{"formula": "interstitial O2 in amorphous Ga-Zn-O (Ga:Zn = 1:5)", "xc": "HISS", "remark": "a learned potential made the glass; not checked against measurements, and a related check on crystals missed", "standard deviation over sites beside voids of the effective correlation energy U [eV]": 0.29}